First-principles data

With r2SCAN, we obtain for LaTaO4 [C2/c] a calculated lowest direct band-gap energy E$_{dir}$ of 4.814 eV.